Calculated properties

In4Si3GeO14 [P1]
functional: MACE-MPA-0+D3(BJ) (machine-learned potential)
remark: doubtful: the cell and its end members may not have kept one structure
In2Si2O7–In2Ge2O7 mixing energy (P21/c endmembers as reference): 4.067 meV/atom